Formula & Symmetry & System & Functional & Result \\
\hline
triclinic YVS$_{4}$ & P$\bar{1}$ & under an applied pressure of 3 GPa & rVV10 & cell volume per atom 22.4 Å³ per atom \\
tetragonal MoGaSb & I4mm & - & PET-OMAD-S (machine-learned potential) & G$_{Hill}$ 107.1 GPa; VRH-averaged elastic modulus E 258.7 GPa; stiffness matrix element C11 254.5 GPa; stiffness matrix element C12 98.66 GPa; stiffness matrix element C13 80.59 GPa; stiffness matrix element C33 301.5 GPa \\